DFT results

TiSi in Pnma, Au on Ti's site by DFT-r2SCAN (remark: not checked against measurements) => Au impurity formation energy, referenced to bulk Au and bulk Ti 3.50 eV
H-Si(110) surface with each top Si atom singly terminated, etch step (*Si)Si(OH)3 + H2O(g) + H2O(g) → *SiH + H2O(g) + Si(OH)4(g) (H2O breaking the last Si-Si back bond, with a second H2O as the proton's relay; once the site has reacted with 2 H2O), simulation cell of 1.25 nm² by transition-state theory on rev-vdW-DF2//r2SCAN+rVV10 (remark: r2SCAN+rVV10 missed its lab check on barriers; a lower path may exist; in some methods the barrier is that of a needless saddle; the relay never takes the proton) => log10 of the forward rate constant (s⁻¹) at 25 °C, starting from the adsorbed reactant -10.1, log10 of the forward rate constant (s⁻¹) at 250 °C, starting from the adsorbed reactant -0.6, log10 of the forward rate constant (s⁻¹) at 600 °C, starting from the adsorbed reactant 4.4